Calculations on Al<sub>7</sub>As<sub>3</sub>P<sub>4</sub> (R3m) with SevenNet-l3i5 (machine-learned potential) (remark: without LO-TO splitting) yield a maximum zone-center phonon frequency (no LO-TO splitting) of 427 1/cm.
Calculations on BaZn<sub>2</sub>Bi<sub>2</sub> (P-3m1) with r²SCAN yield a near-Fermi-level density of states (DOS, window half-width ≈ 0.2 eV) of 0.063 states/eV per atom.
Calculations on Ba<sub>3</sub>SnO<sub>5</sub> (P-43m) with MACE-MPA-0 (machine-learned potential) yield an atomic volume of 21.4 Å3/atom.
Calculations on LiTaIrAl (F-43m) with PET-OMat-S+D3(BJ) (machine-learned potential) yield a formation energy per atom of -0.72 eV atom⁻¹.
Calculations on Zr<sub>2</sub>CoNiSi<sub>2</sub> (C2/m) with PET-OMat-S (machine-learned potential) yield an atomic volume of 14.9 Å3/atom.
With GGA-PBEsol, we obtain for TiRhPtCu (Pmmm) (pressure: 4.5 GPa) a near-Fermi-level density of states (DOS, window half-width ≈ 0.2 eV) of 0.205 states/eV per atom and a Fermi-surface average of v<sub>F</sub> of 4.134 10⁵ m/s.
Calculations on SrPd<sub>5</sub>Ga<sub>2</sub> (Immm) (+1.2% (100) biaxial strain) with SOGGA11 yield a near-Fermi-level density of states (DOS, window half-width ≈ 0.2 eV) of 0.304 states/eV per atom.
With optB88-vdW, we obtain for NaHg<sub>2</sub>GaS<sub>4</sub> (Ama2) an electron effective mass of 0.09 mₑ.
With OFR2, we obtain for ZrMo<sub>2</sub>Se<sub>8</sub> (P-3m1) a hole effective mass (harmonic mean over directions) of 0.525 mₑ.
Calculations on Nb<sub>6</sub>AlSn (Pm-3) with HSE03 yield a calculated band gap E<sub>g</sub> of 0.00 eV.
With GGA-PBEsol, we obtain for Al3P2As (P3m1) (remark: without LO-TO splitting) a maximum zone-center phonon frequency (no LO-TO splitting) of 434 1/cm.
Calculations on 3R-NbS2 (R3m) (+1% uniaxial strain along [11-20]) with DFT-LDA (remark: doubtful: the average over energy may be far from the value at the Fermi level itself, and can even change the other way) yield a near-Fermi-level density of states (DOS, window half-width ≈ 0.2 eV) of 0.894 states/eV per atom.
With BEEF-vdW, we obtain for Gd2BiO2 (I4/mmm) (+1.5% shear strain between [100] and [001]) a magnetic moment of 2.79 μB/atom.
Calculations on TaIr3Al2 (P63/mmc) with r²SCAN+rVV10+SOC yield a near-Fermi-level density of states (DOS, window half-width ≈ 0.4 eV) of 0.403 states/eV per atom.
Calculations on CrCo<sub>2</sub>Te<sub>4</sub> (C2/m) with PET-OMat-S (machine-learned potential) yield a bulk modulus B<sub>0</sub> of 50 GPa.
With TM, we obtain for Pt<sub>4</sub>P<sub>2</sub>O<sub>9</sub> (Pnma) a calculated lowest direct band-gap energy E<sub>dir</sub> of 0.148 eV.
With GAM, we obtain for In<sub>2</sub>Al<sub>2</sub>NAs<sub>3</sub> (P3m1) a near-Fermi-level density of states (DOS, window half-width ≈ 0.2 eV) of 0.069 states/eV per atom.
Calculations on MnAg<sub>5</sub> (Cmmm) with GGA-PBEsol yield a near-Fermi-level density of states (DOS, window half-width ≈ 0.2 eV) of 0.394 states/eV per atom, a spin polarization near the Fermi level of -27.20 % and a highest spin moment of any atom of 4.133 μ_B.
Calculations on Ba<sub>2</sub>ZrTiO<sub>6</sub> (P4/mmm) with GGA-PBEsol (remark: doubtful) yield a hole effective mass (harmonic mean over directions) of 1.245 mₑ.
Calculations on ordered K<sub>0.6</sub>Na<sub>0.4</sub>Br (I4/mmm) with evGW@r²SCAN yield a calculated band gap E<sub>g</sub> of 7.37 eV.
With PBEsol+DMFT, we obtain for CrBi<sub>3</sub>Se<sub>6</sub>S<sub>2</sub> (C2/m) (same cell size and shape as CrSb<sub>3</sub>Se<sub>6</sub>S<sub>2</sub>) a maximum PM-phase persistent d-shell moment of 2.690 μ_B and a largest unscreened (instantaneous) d-shell local moment of 3.064 μ_B.
With GGA-PBEsol, we obtain for Zr<sub>2</sub>PbP (P6<sub>3</sub>/mmc) a near-Fermi-level density of states (DOS, window half-width ≈ 0.2 eV) of 0.687 states/eV per atom.
Calculations on MnCoPd<sub>2</sub>Ni<sub>8</sub> (P-1) with HSE yield a calculated band gap E<sub>g</sub> of 0.00 eV.
With HSE, we obtain for Cu<sub>2</sub>MnTiS<sub>4</sub> (Fmm2) (same cell size and shape as Cu<sub>2</sub>MnZrS<sub>4</sub>) a highest spin moment of any atom of 4.515 μ_B.
With r²SCAN+rVV10, we obtain for InGeTe<sub>3</sub> (P-31m) (+1% (0001) biaxial strain) a calculated lowest direct band-gap energy E<sub>dir</sub> of 0.964 eV.
With rev-vdW-DF2, we obtain for monoclinic AgSeO3 (No. 12) an atomic volume of 16.0 Å3/atom.
With HSEsol, we obtain for a free-standing 2D crystal of C<sub>3</sub>NH<sub>5</sub>Cl a calculated band gap E<sub>g</sub> of 5.45 eV.
Calculations on Ce<sub>2</sub>Ru<sub>2</sub>Al<sub>2</sub>C (C2/m) (-1.5% uniaxial strain parallel to [100]) with r²SCAN (remark: doubtful: the run may have ended in a false, metastable or unconverged electronic or spin state) yield a near-Fermi-level density of states (DOS, window half-width ≈ 0.2 eV) of 1.338 states/eV per atom, a spin polarization near the Fermi level of 58.43 % and a highest spin moment of any atom of 0.707 μ_B.
Calculations on SrRh2S6 (P-31m) with HSE yield a formation energy per atom of -0.59 eV atom⁻¹.
With r²SCAN, we obtain for Ta<sub>7</sub>Cr (C2/m) a near-Fermi-level density of states (DOS, window half-width ≈ 0.2 eV) of 1.081 states/eV per atom.
With HSE, we obtain for wurtzite GaP an electron effective mass of 0.19 mₑ. Experiment gives GaP (F-43m) an electron mass of 0.25 m_e (n-type, cyclotron mass, B along [100], pulsed-field cyclotron resonance).
Calculations on GaAl4P2As3 (I-4m2) with r²SCAN yield an elastic stiffness coefficient c<sub>13</sub> of 59.07 GPa, an elastic stiffness coefficient c<sub>33</sub> of 126.7 GPa, an elastic stiffness coefficient c<sub>44</sub> of 62.54 GPa, an isotropic Poisson ratio (VRH) of 0.250, a hardness (Vickers, empirical estimate) of 7.388 GPa and a polycrystalline longitudinal sound velocity of 6.448 km s⁻¹.